Calculated properties

monoclinic CuRuCo6Ta4 (Cm, monoclinic) by r²SCAN => net magnetic moment μ 0.75 μ_B/atom